formula & system & method & remark & +2/0 trap level above the valence band edge of 4H-SiC [eV] \\
\hline
O vacancy close to the interface between SiO$_{2}$ and 4H-SiC(11$\bar{2}$0) & layer: amorphous SiO$_{2}$, distance from interface 1: 4.9 Å, bonded atoms: 2 Si & DFT (r2SCAN) & one site in one model; not converged with the cell's size; the same calculation in HSE06 missed its lab check & 1.04 \\